First-principles data

Zr4Al (I4/mmm)
functional: PET-OMat-S (machine-learned potential)
lowest zone-center optical phonon frequency (negative if imaginary): 81.31 cm⁻¹

Ca3Zn3Hg (Imm2, no. 44)
functional: PET-OMAD-S (machine-learned potential)
lowest zone-center optical phonon frequency (negative if imaginary): 52.61 cm⁻¹